Calculated properties

Calculations on a Ga atom (with a share of the trapped electrons; neighbours O at 1.84, 1.87 and 1.90 Å; nearest metal In at 2.61 Å; 1.88 Å from the defect) at an O vacancy (charge 0; the missing O was bonded to 2 In and 1 Ga; nearest metals In at 1.5 Å, Ga at 1.9 Å, Zn at 3.0 Å, In at 3.1 Å and Ga at 3.4 Å) in InGaZnO4 (amorphous, low density, 4.75 g/cm³) with HSE06 on r2SCAN geometries (remark: such values missed their lab check; a learned potential made the glass; includes a lasting rearrangement of the glass) yield a ⁷¹Ga QCC (C_Q) of 10.3 MHz and a quadrupolar asymmetry parameter η_Q of 0.73.